Relaxed structures from a DFT study of H2O adsorbed on Mo(110) precovered with 1.7 PhEt per nm²

They can include metastable forms and reference structures, such as a clean host or a free molecule. Learned potentials proposed many of the starting structures, and made any amorphous part.

A slab (C24H32Mo100O), relaxed in rev-vdW-DF2 with the first 50 atoms held:
157
Lattice="13.6343 0 0 -4.5448 12.8545 0 0 0 25" pbc="T T F"
Mo 0 0 6
Mo 2.727 0 6
Mo 5.454 0 6
Mo 8.181 0 6
Mo 10.907 0 6
Mo -0.909 2.571 6
Mo 1.818 2.571 6
Mo 4.545 2.571 6
Mo 7.272 2.571 6
Mo 9.998 2.571 6
Mo -1.818 5.142 6
Mo 0.909 5.142 6
Mo 3.636 5.142 6
Mo 6.363 5.142 6
Mo 9.089 5.142 6
Mo -2.727 7.713 6
Mo 0 7.713 6
Mo 2.727 7.713 6
Mo 5.454 7.713 6
Mo 8.181 7.713 6
Mo -3.636 10.284 6
Mo -0.909 10.284 6
Mo 1.818 10.284 6
Mo 4.545 10.284 6
Mo 7.272 10.284 6
Mo 0.909 1.286 8.226
Mo 3.636 1.286 8.226
Mo 6.363 1.286 8.226
Mo 9.089 1.286 8.226
Mo 11.816 1.286 8.226
Mo 0 3.856 8.226
Mo 2.727 3.856 8.226
Mo 5.454 3.856 8.226
Mo 8.181 3.856 8.226
Mo 10.907 3.856 8.226
Mo -0.909 6.427 8.226
Mo 1.818 6.427 8.226
Mo 4.545 6.427 8.226
Mo 7.272 6.427 8.226
Mo 9.999 6.427 8.226
Mo -1.818 8.998 8.226
Mo 0.909 8.998 8.226
Mo 3.636 8.998 8.226
Mo 6.363 8.998 8.226
Mo 9.089 8.998 8.226
Mo -2.727 11.569 8.226
Mo 0 11.569 8.226
Mo 2.727 11.569 8.226
Mo 5.454 11.569 8.226
Mo 8.181 11.569 8.226
Mo -0.893 2.576 10.445
Mo 4.549 2.566 10.432
Mo 6.372 5.14 10.434
Mo 11.817 5.128 10.441
Mo 0.002 7.702 10.442
Mo 8.193 7.714 10.439
Mo 1.832 10.293 10.45
Mo 4.55 10.265 10.448
Mo 6.368 12.845 10.433
Mo -0.004 0.015 10.462
Mo 5.46 0 10.46
Mo 1.828 2.563 10.464
Mo 7.252 2.576 10.451
Mo 9.994 2.573 10.473
Mo 0.897 5.141 10.459
Mo 3.632 5.144 10.474
Mo 9.085 5.15 10.456
Mo 2.717 7.733 10.45
Mo 5.473 7.707 10.469
Mo 10.907 7.706 10.477
Mo -0.9 10.273 10.464
Mo 7.268 10.275 10.471
Mo 9.976 10.294 10.465
Mo -1.813 12.849 10.451
Mo 3.646 12.842 10.461
Mo 0.939 1.26 12.598
Mo 3.644 1.275 12.587
Mo 6.374 1.272 12.59
Mo 9.063 1.301 12.578
Mo 0.021 3.848 12.569
Mo 2.737 3.819 12.578
Mo 10.931 3.866 12.572
Mo 4.524 6.441 12.572
Mo 10.018 6.393 12.563
Mo 3.653 8.995 12.59
Mo 6.374 8.986 12.578
Mo -1.835 9.056 12.594
Mo -2.679 11.566 12.604
Mo 0 11.586 12.594
Mo 2.725 11.568 12.575
Mo 11.828 1.282 12.674
Mo 5.471 3.846 12.689
Mo -0.885 6.432 12.691
Mo 1.859 6.396 12.745
Mo 7.278 6.392 12.685
Mo 0.908 8.992 12.69
Mo 9.079 8.971 12.652
Mo 5.482 11.564 12.681
Mo 8.223 11.564 12.74
Mo 8.217 3.834 12.754
C 10.269 0.583 14.576
C 5.626 5.57 14.585
C -0.588 8.295 14.59
C 12.71 0.383 14.813
H 9.374 1.199 14.831
C 11.555 1.246 14.846
C 6.642 3.341 14.843
H 4.743 6.203 14.834
C 1.85 8.054 14.787
C 7.968 3.936 14.944
C 5.44 4.136 14.865
C 8.072 5.383 14.906
C 0.38 6.039 14.912
C 6.911 6.216 14.873
C 1.713 6.606 14.928
C -0.783 6.869 14.872
H -1.455 8.948 14.851
C 0.706 8.938 14.861
C 6.73 11.196 14.903
C 8.053 11.789 14.929
C 5.554 12.008 14.864
O 9.226 8.939 15.04
H 10.021 9.526 14.969
H 0.031 0.817 15.147
H 9.598 8.037 15.13
H 2.816 8.476 15.109
H 6.553 2.297 15.178
H 10.916 3.285 15.17
H 3.31 4.062 15.205
H 0.276 5.01 15.274
H 9.017 5.806 15.267
H 6.931 7.201 15.345
H 6.644 10.166 15.266
H 4.635 11.656 15.336
H 2.502 6.054 15.442
H -1.7 6.524 15.356
H -0.001 10.909 15.352
H -1.019 2.964 15.543
H 8.75 3.375 15.461
H 8.842 11.263 15.464
C 11.6 2.537 15.631
H 4.168 2.567 15.577
H 1.742 10.683 15.553
C 4.244 3.666 15.661
C 0.766 10.189 15.707
C 11.231 2.351 17.109
C 4.311 4.084 17.137
H 10.211 1.95 17.218
H 4.359 5.179 17.239
C 0.548 9.896 17.198
H -0.435 9.432 17.369
H 11.921 1.642 17.594
H 5.208 3.664 17.618
H 1.316 9.203 17.577
H 11.281 3.306 17.654
H 3.427 3.728 17.688
H 0.596 10.82 17.793

A slab (C24H32Mo100O), relaxed in rev-vdW-DF2 with the first 50 atoms held:
157
Lattice="13.6343 0 0 -4.5448 12.8545 0 0 0 25" pbc="T T F"
Mo 0 0 6
Mo 2.727 0 6
Mo 5.454 0 6
Mo 8.181 0 6
Mo 10.907 0 6
Mo -0.909 2.571 6
Mo 1.818 2.571 6
Mo 4.545 2.571 6
Mo 7.272 2.571 6
Mo 9.998 2.571 6
Mo -1.818 5.142 6
Mo 0.909 5.142 6
Mo 3.636 5.142 6
Mo 6.363 5.142 6
Mo 9.089 5.142 6
Mo -2.727 7.713 6
Mo 0 7.713 6
Mo 2.727 7.713 6
Mo 5.454 7.713 6
Mo 8.181 7.713 6
Mo -3.636 10.284 6
Mo -0.909 10.284 6
Mo 1.818 10.284 6
Mo 4.545 10.284 6
Mo 7.272 10.284 6
Mo 0.909 1.286 8.226
Mo 3.636 1.286 8.226
Mo 6.363 1.286 8.226
Mo 9.089 1.286 8.226
Mo 11.816 1.286 8.226
Mo 0 3.856 8.226
Mo 2.727 3.856 8.226
Mo 5.454 3.856 8.226
Mo 8.181 3.856 8.226
Mo 10.907 3.856 8.226
Mo -0.909 6.427 8.226
Mo 1.818 6.427 8.226
Mo 4.545 6.427 8.226
Mo 7.272 6.427 8.226
Mo 9.999 6.427 8.226
Mo -1.818 8.998 8.226
Mo 0.909 8.998 8.226
Mo 3.636 8.998 8.226
Mo 6.363 8.998 8.226
Mo 9.089 8.998 8.226
Mo -2.727 11.569 8.226
Mo 0 11.569 8.226
Mo 2.727 11.569 8.226
Mo 5.454 11.569 8.226
Mo 8.181 11.569 8.226
Mo 0.016 0.003 10.44
Mo 7.284 2.578 10.446
Mo 9.998 2.551 10.448
Mo -1.812 5.135 10.433
Mo 0.015 7.714 10.445
Mo 5.458 7.706 10.428
Mo -0.909 10.267 10.448
Mo 7.283 10.285 10.438
Mo 0.917 12.852 10.442
Mo 8.173 0.017 10.451
Mo 1.798 2.582 10.462
Mo 4.542 2.567 10.465
Mo 12.709 2.567 10.461
Mo 0.912 5.148 10.469
Mo 3.641 5.134 10.457
Mo 6.374 5.141 10.457
Mo 9.102 5.132 10.459
Mo -2.729 7.717 10.477
Mo 2.735 7.706 10.464
Mo 8.164 7.722 10.451
Mo -3.639 10.295 10.461
Mo 1.8 10.283 10.457
Mo 4.542 10.288 10.474
Mo -1.803 12.839 10.472
Mo 6.382 12.849 10.47
Mo 0.917 1.256 12.579
Mo 3.591 1.318 12.593
Mo 9.102 1.28 12.579
Mo 11.844 1.272 12.584
Mo 5.479 3.88 12.57
Mo 8.177 3.853 12.584
Mo 1.847 6.426 12.579
Mo 4.569 6.433 12.581
Mo 7.287 6.408 12.592
Mo 9.972 6.438 12.581
Mo -1.794 9.004 12.57
Mo 0.928 8.988 12.585
Mo 3.648 8.965 12.572
Mo -2.712 11.553 12.587
Mo 5.43 11.581 12.575
Mo 6.367 1.274 12.681
Mo 0.027 3.818 12.724
Mo 10.915 3.85 12.677
Mo 2.775 3.856 12.687
Mo -0.888 6.399 12.684
Mo 6.378 8.991 12.693
Mo 2.764 11.536 12.747
Mo 8.189 11.544 12.694
Mo 0.015 11.581 12.702
Mo 9.127 8.976 12.757
C 4.782 0.461 14.576
C 11.158 5.644 14.575
C 6.503 10.681 14.59
H 3.882 1.076 14.83
C -0.039 5.388 14.847
H 10.276 6.277 14.835
C 7.544 8.461 14.838
C 1.249 11.082 14.811
H 5.614 11.304 14.842
C 7.225 0.275 14.882
C 6.063 1.107 14.867
C 12.116 3.38 14.863
C -0.181 3.944 14.915
C 10.958 4.219 14.861
H 3.687 4.72 14.944
C -1.175 6.275 14.859
C 8.863 9.069 14.947
C 6.333 9.246 14.87
C 8.954 10.516 14.918
C 7.784 11.335 14.875
C 2.575 11.684 14.929
C 0.043 11.884 14.866
O 2.943 4.074 15.061
H 8.173 0.715 15.218
H 12.003 2.342 15.202
H 0.919 5.795 15.194
H 7.462 7.415 15.168
H -1.816 8.294 15.228
H 4.206 9.154 15.226
H 1.168 10.044 15.167
H 6.099 2.101 15.319
H 3.377 3.23 15.304
H 10.033 3.88 15.33
H -3.752 10.961 15.283
H 7.798 12.32 15.347
H 0.616 3.368 15.385
H 3.355 11.122 15.446
H 9.651 8.512 15.459
H -1.982 12.069 15.508
H 5.077 7.661 15.568
H -0.11 7.983 15.582
H -1.334 10.42 15.625
C -1.121 7.549 15.672
C 5.146 8.759 15.668
C -1.085 11.482 15.788
C 5.227 9.155 17.149
C -1.475 7.334 17.151
H 11.142 6.926 17.26
H 5.266 10.249 17.266
C -0.75 11.722 17.267
H -0.512 12.781 17.451
H -0.777 6.622 17.617
H 6.132 8.736 17.614
H 0.124 11.125 17.572
H -1.427 8.282 17.71
H 4.352 8.784 17.704
H -1.596 11.445 17.914

A slab (C24H32Mo100O), relaxed in rev-vdW-DF2 with the first 50 atoms held:
157
Lattice="13.6343 0 0 -4.5448 12.8545 0 0 0 25" pbc="T T F"
Mo 0 0 6
Mo 2.727 0 6
Mo 5.454 0 6
Mo 8.181 0 6
Mo 10.907 0 6
Mo -0.909 2.571 6
Mo 1.818 2.571 6
Mo 4.545 2.571 6
Mo 7.272 2.571 6
Mo 9.998 2.571 6
Mo -1.818 5.142 6
Mo 0.909 5.142 6
Mo 3.636 5.142 6
Mo 6.363 5.142 6
Mo 9.089 5.142 6
Mo -2.727 7.713 6
Mo 0 7.713 6
Mo 2.727 7.713 6
Mo 5.454 7.713 6
Mo 8.181 7.713 6
Mo -3.636 10.284 6
Mo -0.909 10.284 6
Mo 1.818 10.284 6
Mo 4.545 10.284 6
Mo 7.272 10.284 6
Mo 0.909 1.286 8.226
Mo 3.636 1.286 8.226
Mo 6.363 1.286 8.226
Mo 9.089 1.286 8.226
Mo 11.816 1.286 8.226
Mo 0 3.856 8.226
Mo 2.727 3.856 8.226
Mo 5.454 3.856 8.226
Mo 8.181 3.856 8.226
Mo 10.907 3.856 8.226
Mo -0.909 6.427 8.226
Mo 1.818 6.427 8.226
Mo 4.545 6.427 8.226
Mo 7.272 6.427 8.226
Mo 9.999 6.427 8.226
Mo -1.818 8.998 8.226
Mo 0.909 8.998 8.226
Mo 3.636 8.998 8.226
Mo 6.363 8.998 8.226
Mo 9.089 8.998 8.226
Mo -2.727 11.569 8.226
Mo 0 11.569 8.226
Mo 2.727 11.569 8.226
Mo 5.454 11.569 8.226
Mo 8.181 11.569 8.226
Mo -0.893 2.576 10.445
Mo 4.549 2.565 10.432
Mo 6.372 5.141 10.434
Mo 11.816 5.128 10.441
Mo 0.002 7.702 10.442
Mo 8.192 7.714 10.439
Mo 1.832 10.292 10.45
Mo 4.549 10.265 10.448
Mo 6.368 12.845 10.433
Mo -0.004 0.015 10.462
Mo 5.46 -0.001 10.46
Mo 1.828 2.563 10.464
Mo 7.251 2.576 10.451
Mo 9.994 2.573 10.473
Mo 0.897 5.141 10.459
Mo 3.632 5.144 10.474
Mo 9.085 5.15 10.456
Mo 2.717 7.733 10.451
Mo 5.473 7.707 10.469
Mo 10.907 7.706 10.477
Mo -0.9 10.272 10.464
Mo 7.268 10.275 10.47
Mo 9.976 10.294 10.464
Mo -1.813 12.849 10.451
Mo 3.646 12.841 10.461
Mo 0.938 1.259 12.598
Mo 3.644 1.274 12.587
Mo 6.374 1.271 12.59
Mo 9.063 1.301 12.578
Mo 0.021 3.847 12.569
Mo 2.737 3.818 12.578
Mo 10.931 3.865 12.571
Mo 4.523 6.44 12.573
Mo 10.017 6.393 12.563
Mo 3.653 8.995 12.59
Mo 6.373 8.985 12.578
Mo -1.836 9.055 12.594
Mo -2.679 11.565 12.604
Mo 0 11.585 12.594
Mo 2.724 11.567 12.576
Mo 11.828 1.282 12.673
Mo 5.47 3.847 12.69
Mo -0.887 6.431 12.69
Mo 1.859 6.396 12.745
Mo 7.278 6.391 12.684
Mo 0.908 8.99 12.691
Mo 9.078 8.971 12.653
Mo 5.483 11.565 12.682
Mo 8.223 11.563 12.739
Mo 8.217 3.834 12.753
C 10.271 0.583 14.576
C 5.62 5.562 14.585
C -0.592 8.287 14.587
C 12.713 0.383 14.809
H 9.376 1.199 14.831
C 11.557 1.246 14.846
C 6.642 3.335 14.84
H 4.736 6.193 14.836
C 1.845 8.047 14.791
H -1.459 8.94 14.848
C 7.967 3.933 14.943
C 5.437 4.128 14.866
C 8.066 5.38 14.909
C 0.376 6.031 14.91
C 6.904 6.211 14.873
C 1.708 6.599 14.929
C -0.787 6.861 14.87
C 0.702 8.93 14.862
C 6.733 11.197 14.904
C 8.055 11.789 14.927
C 5.557 12.008 14.864
O 9.218 8.937 15.041
H 10.018 9.519 14.977
H 0.034 0.817 15.143
H 9.583 8.032 15.13
H 2.811 8.468 15.116
H 6.555 2.291 15.174
H 10.921 3.286 15.171
H 3.308 4.052 15.215
H 0.272 5.002 15.271
H 9.01 5.806 15.271
H 6.921 7.196 15.344
H 6.647 10.167 15.267
H 4.637 11.656 15.337
H 2.498 6.046 15.442
H -1.704 6.516 15.355
H -0.005 10.902 15.354
H -1.015 2.962 15.546
H 8.749 3.374 15.459
H 8.846 11.263 15.461
C 11.603 2.537 15.632
H 4.169 2.555 15.574
H 1.735 10.67 15.571
C 4.244 3.653 15.664
C 0.756 10.178 15.713
C 11.232 2.35 17.11
C 4.32 4.061 17.142
H 10.211 1.952 17.215
C 0.521 9.879 17.2
H 4.369 5.156 17.251
H -0.466 9.418 17.358
H 11.919 1.64 17.595
H 5.219 3.639 17.616
H 1.282 9.183 17.585
H 11.283 3.305 17.655
H 3.439 3.703 17.696
H 0.565 10.801 17.799

A slab (C24H32Mo100O), relaxed in rev-vdW-DF2 with the first 50 atoms held:
157
Lattice="13.6343 0 0 -4.5448 12.8545 0 0 0 25" pbc="T T F"
Mo 0 0 6
Mo 2.727 0 6
Mo 5.454 0 6
Mo 8.181 0 6
Mo 10.907 0 6
Mo -0.909 2.571 6
Mo 1.818 2.571 6
Mo 4.545 2.571 6
Mo 7.272 2.571 6
Mo 9.998 2.571 6
Mo -1.818 5.142 6
Mo 0.909 5.142 6
Mo 3.636 5.142 6
Mo 6.363 5.142 6
Mo 9.089 5.142 6
Mo -2.727 7.713 6
Mo 0 7.713 6
Mo 2.727 7.713 6
Mo 5.454 7.713 6
Mo 8.181 7.713 6
Mo -3.636 10.284 6
Mo -0.909 10.284 6
Mo 1.818 10.284 6
Mo 4.545 10.284 6
Mo 7.272 10.284 6
Mo 0.909 1.286 8.226
Mo 3.636 1.286 8.226
Mo 6.363 1.286 8.226
Mo 9.089 1.286 8.226
Mo 11.816 1.286 8.226
Mo 0 3.856 8.226
Mo 2.727 3.856 8.226
Mo 5.454 3.856 8.226
Mo 8.181 3.856 8.226
Mo 10.907 3.856 8.226
Mo -0.909 6.427 8.226
Mo 1.818 6.427 8.226
Mo 4.545 6.427 8.226
Mo 7.272 6.427 8.226
Mo 9.999 6.427 8.226
Mo -1.818 8.998 8.226
Mo 0.909 8.998 8.226
Mo 3.636 8.998 8.226
Mo 6.363 8.998 8.226
Mo 9.089 8.998 8.226
Mo -2.727 11.569 8.226
Mo 0 11.569 8.226
Mo 2.727 11.569 8.226
Mo 5.454 11.569 8.226
Mo 8.181 11.569 8.226
Mo 2.74 0.007 10.447
Mo 7.282 2.573 10.437
Mo 12.729 2.557 10.436
Mo 0.916 5.136 10.434
Mo 3.622 5.154 10.444
Mo 2.733 7.71 10.434
Mo 8.176 7.7 10.45
Mo 10.885 7.714 10.449
Mo -3.626 10.282 10.443
Mo 0.912 12.837 10.443
Mo 8.168 0.003 10.466
Mo 10.892 0.014 10.455
Mo 1.804 2.569 10.46
Mo 4.542 2.572 10.475
Mo 9.995 2.585 10.463
Mo -1.805 5.126 10.469
Mo 6.382 5.138 10.459
Mo 9.108 5.147 10.451
Mo -0.004 7.715 10.473
Mo 5.445 7.715 10.466
Mo -0.911 10.298 10.456
Mo 1.84 10.269 10.467
Mo 4.551 10.281 10.451
Mo 7.29 10.283 10.464
Mo -4.527 12.847 10.473
Mo 0.929 1.281 12.59
Mo 3.635 1.259 12.569
Mo 11.838 1.282 12.573
Mo 10.925 3.834 12.586
Mo 5.431 3.872 12.58
Mo -0.938 6.444 12.572
Mo 4.571 6.406 12.567
Mo 7.266 6.437 12.585
Mo 10.003 6.415 12.585
Mo 0.946 8.994 12.563
Mo 6.37 9.011 12.573
Mo 0.024 11.549 12.569
Mo 5.485 11.55 12.599
Mo 2.773 11.558 12.593
Mo 8.136 11.6 12.611
Mo 6.376 1.27 12.678
Mo 8.191 3.838 12.687
Mo 0.013 3.863 12.699
Mo 1.832 6.393 12.682
Mo -1.776 8.972 12.743
Mo 3.62 8.989 12.67
Mo 9.11 9.007 12.699
Mo -2.722 11.55 12.69
Mo 9.126 1.265 12.751
Mo 2.756 3.83 12.752
C 6.489 2.965 14.577
C 0.23 5.631 14.577
C 9.33 10.748 14.591
C 7.52 0.742 14.836
C 1.225 3.388 14.817
H 5.6 3.591 14.828
H -0.659 6.259 14.827
C 10.346 8.514 14.825
C 8.839 1.349 14.946
C 6.313 1.53 14.856
C 8.934 2.792 14.926
C 7.77 3.616 14.869
C 2.555 3.978 14.939
C 0.026 4.199 14.862
C 2.667 5.425 14.905
C 1.515 6.266 14.873
C -1.962 9.108 14.929
C 9.14 9.312 14.869
C -1.853 10.555 14.883
C -3.017 11.387 14.877
H 8.444 11.376 14.857
H 4.667 8.295 15.022
O 3.884 8.899 15.024
H 4.28 9.802 15.073
H 4.174 1.425 15.156
H 1.129 2.352 15.175
H 3.617 5.854 15.245
H 10.258 7.471 15.166
H -0.905 10.987 15.222
H 2.891 12.551 15.165
H 9.864 3.232 15.292
H 7.782 4.602 15.341
H 1.561 7.266 15.309
H -2.984 12.375 15.341
H 9.644 0.776 15.413
H -1.167 8.544 15.422
H 7.071 9.38 15.413
H 3.329 3.413 15.462
H 11.616 4.351 15.454
H 0.516 12.799 15.548
C 5.108 1.045 15.63
H 12.306 2.722 15.637
H 7.829 7.794 15.629
C -1.112 3.798 15.772
C 7.998 8.879 15.759
C 5.136 1.464 17.106
H 5.16 2.56 17.208
C -0.819 4.101 17.248
C 8.247 9.209 17.236
H -0.622 5.174 17.397
H 8.389 10.291 17.38
H 4.248 1.092 17.639
H 6.031 1.062 17.606
H 0.068 3.548 17.593
H 9.152 8.7 17.604
H 11.966 3.818 17.887
H 7.399 8.891 17.862

A slab (C24H30Mo100), relaxed in rev-vdW-DF2 with the first 50 atoms held:
154
Lattice="13.6343 0 0 -4.5448 12.8545 0 0 0 25" pbc="T T F"
Mo 0 0 6
Mo 2.727 0 6
Mo 5.454 0 6
Mo 8.181 0 6
Mo 10.907 0 6
Mo -0.909 2.571 6
Mo 1.818 2.571 6
Mo 4.545 2.571 6
Mo 7.272 2.571 6
Mo 9.998 2.571 6
Mo -1.818 5.142 6
Mo 0.909 5.142 6
Mo 3.636 5.142 6
Mo 6.363 5.142 6
Mo 9.089 5.142 6
Mo -2.727 7.713 6
Mo 0 7.713 6
Mo 2.727 7.713 6
Mo 5.454 7.713 6
Mo 8.181 7.713 6
Mo -3.636 10.284 6
Mo -0.909 10.284 6
Mo 1.818 10.284 6
Mo 4.545 10.284 6
Mo 7.272 10.284 6
Mo 0.909 1.286 8.226
Mo 3.636 1.286 8.226
Mo 6.363 1.286 8.226
Mo 9.089 1.286 8.226
Mo 11.816 1.286 8.226
Mo 0 3.856 8.226
Mo 2.727 3.856 8.226
Mo 5.454 3.856 8.226
Mo 8.181 3.856 8.226
Mo 10.907 3.856 8.226
Mo -0.909 6.427 8.226
Mo 1.818 6.427 8.226
Mo 4.545 6.427 8.226
Mo 7.272 6.427 8.226
Mo 9.999 6.427 8.226
Mo -1.818 8.998 8.226
Mo 0.909 8.998 8.226
Mo 3.636 8.998 8.226
Mo 6.363 8.998 8.226
Mo 9.089 8.998 8.226
Mo -2.727 11.569 8.226
Mo 0 11.569 8.226
Mo 2.727 11.569 8.226
Mo 5.454 11.569 8.226
Mo 8.181 11.569 8.226
Mo 2.739 0.007 10.447
Mo -0.905 2.558 10.437
Mo 7.283 2.571 10.436
Mo 0.916 5.138 10.436
Mo 3.625 5.157 10.45
Mo 2.735 7.71 10.435
Mo -3.627 10.282 10.443
Mo 0.912 12.837 10.445
Mo 8.167 0.003 10.465
Mo 10.892 0.016 10.457
Mo 1.804 2.57 10.46
Mo 4.542 2.573 10.475
Mo 9.995 2.586 10.461
Mo -1.805 5.126 10.47
Mo 6.379 5.137 10.463
Mo 9.109 5.146 10.45
Mo -0.004 7.716 10.473
Mo 5.457 7.708 10.462
Mo 8.177 7.7 10.451
Mo 10.887 7.715 10.451
Mo -0.912 10.296 10.459
Mo 1.831 10.275 10.463
Mo 4.552 10.28 10.451
Mo 7.287 10.279 10.465
Mo -4.527 12.847 10.472
Mo 0.93 1.279 12.591
Mo 3.634 1.257 12.568
Mo 11.838 1.282 12.571
Mo 10.925 3.834 12.586
Mo 5.43 3.869 12.581
Mo -0.937 6.441 12.575
Mo 4.563 6.422 12.586
Mo 7.27 6.43 12.578
Mo 10.006 6.414 12.585
Mo 0.953 8.997 12.572
Mo 3.643 8.991 12.594
Mo 6.352 9.002 12.595
Mo 2.765 11.55 12.598
Mo 5.478 11.534 12.597
Mo 0.021 11.55 12.57
Mo 8.132 11.596 12.605
Mo 6.376 1.272 12.678
Mo 9.126 1.263 12.746
Mo 8.195 3.834 12.685
Mo 0.015 3.864 12.698
Mo 1.836 6.405 12.692
Mo -1.775 8.973 12.747
Mo 9.103 9.005 12.689
Mo -2.723 11.547 12.689
Mo 2.759 3.831 12.751
C 6.486 2.943 14.581
C 0.222 5.613 14.583
C 9.295 10.73 14.587
C 7.529 0.723 14.826
C 1.232 3.374 14.811
H 5.595 3.565 14.835
H -0.669 6.234 14.836
C 10.309 8.497 14.825
H 8.408 11.357 14.849
C 8.845 1.335 14.939
C 6.318 1.508 14.856
C 8.934 2.779 14.922
C 7.766 3.6 14.866
C 2.559 3.972 14.937
C 0.027 4.178 14.863
C 2.665 5.419 14.907
C 1.505 6.251 14.879
C -1.999 9.091 14.934
C 9.105 9.294 14.863
C -1.889 10.537 14.897
C -3.052 11.369 14.875
H 4.182 1.396 15.167
H 1.141 2.336 15.165
H 3.61 5.858 15.247
H 10.22 7.453 15.161
H -0.945 10.97 15.244
H 2.907 12.53 15.152
H 9.861 3.223 15.289
H 7.774 4.583 15.342
H 1.54 7.248 15.324
H 7.004 9.325 15.329
H -3.024 12.356 15.342
H 9.65 0.765 15.408
H -1.205 8.525 15.428
H 3.335 3.408 15.458
H 11.62 4.321 15.466
H 0.528 12.769 15.546
C 5.118 1.015 15.634
H 12.312 2.69 15.623
H 7.79 7.758 15.579
C 7.932 8.847 15.707
C -1.106 3.764 15.772
C 5.155 1.426 17.112
H 5.174 2.522 17.219
C 8.117 9.189 17.192
C -0.806 4.045 17.251
H 8.226 10.275 17.335
H -0.607 5.115 17.415
H 4.273 1.046 17.65
H 6.055 1.026 17.602
H 0.081 3.485 17.583
H 9.019 8.704 17.597
H 7.252 8.853 17.783
H 11.981 3.753 17.889
